Computed values

## (0001) surface of β-Si$_3$N$_4$ with 6.0 NH$_2$ nm⁻² and 6.0 NH nm⁻², etch step (*N)2(*NH)Si(NH2) + HF(g) → (*N)(*NH)SiF(NH2) + *NH (HF breaking the Si-N back bond (to *N)), 1.50 nm² cell
ωB97M-V//r2SCAN+rVV10 with a CCSD(T) cluster correction results
remark: r2SCAN+rVV10 missed its lab check on barriers; a higher saddle may lie on the way
activation energy of the reverse reaction: 1.26 eV

## pristine Si-O bond near the interface of non-crystalline SiO$_2$ on β-Ga$_2$O$_3$($\bar{2}$01), 1.7 Å into the amorphous SiO2 from interface 1, total charge 0, reaction: Si-O + HF → Si-F + H-O
RPBE results
remark: one path at one site in one model; the bonds that change differ from those named; an end point may not be fully relaxed; the top is that of the reactants' approach, before the bond breaks; not checked against measurements
reverse reaction barrier: 1.63 eV

## Si DB backed by three O atoms near the Si$_{0.5}$Ge$_{0.5}$(001)/SiO$_2$ interface, Si$_{0.5}$Ge$_{0.5}$ strained to Si, 3.6 Å into the amorphous SiO2 from interface 2, total charge 0, reaction: Si-H + H′2 → Si-H′ + HH′
RPBE results
remark: one path at one site in one model; an end point may not be fully relaxed; the path dips below its end; the same calculation in HSE06 missed its lab check
reverse reaction barrier: 2.51 eV
E$_{FS}$ − E$_{IS}$: -0.33 eV

## AlN(10-10), with one NH2 on each top Al and one H on each top N, etch step *Al + *NH + HF(g) + HF(g) → *Al-F + *NH-H + HF(g) (HF splitting its H-F bond over Al and NH, with a second HF as the proton's relay), 0.93 nm² cell
r2SCAN+rVV10 results
remark: not checked against measurements; a higher saddle may lie on the way; other bonds change too; the saddle covers only a later part of the step; the saddle covers only part of the step
reverse activation barrier with respect to the adsorbed final state: 0.08 eV

## threefold-coordinated Ga atom with one dangling bond and three N neighbours, near the interface between SiO$_2$ and GaN(1$\bar{1}$00), 0.7 Å into the GaN from interface 2, total charge +1, reaction: Ga-H + H on an anion → bare Ga + H2
HSE06 results
remark: one path at one site in one model; not checked against measurements
reverse reaction barrier: 0.30 eV

## an In dangling bond (backed by two P and one O) near the interface of Al2O3 on In-terminated InP(001), 0.4 Å into the InP from interface 2, the lower cation-terminated (001) face of InP against Al2O3, total charge 0, reaction: In-H + H2O → In-OH + H2
r2SCAN+rVV10 results
remark: one path at one site in one model; an end point may not be fully relaxed; not checked against measurements
reverse reaction barrier: 1.23 eV

## bare Cu2O(111), etch step *Cu + *OH + HCl(g) → *Cu-Cl + H2O(g) (HCl turning OH into H2O; once the site has reacted with 1 HCl), 1.24 nm² cell
rev-vdW-DF2//r2SCAN+rVV10 results
remark: not checked against measurements; a barrierless path may exist; a higher saddle may lie on the way; other bonds change too; the saddle covers only a later part of the step; the saddle covers only part of the step; the surface is metastable, as it has a lower form
reverse activation barrier with respect to the adsorbed final state: 0.88 eV

## bare β-Ga2O3(010), ligand transfer O* + NbF5 → O-NbF4* + F*, which hands F to a top Ga atom (originally bonded to 3 O), 1.37 nm² cell
ωB97M-V//r2SCAN+rVV10 results
remark: not checked against measurements; a higher saddle may lie on the way; includes a rearrangement of the surface; the saddle may be that of another motion; the surface is metastable, as it has a lower form
activation energy of the reverse reaction: 1.06 eV